[r2SCAN+rVV10] AuNbTi2 [P42/mmc, no. 131]: volume = 16.8 Å³ per atom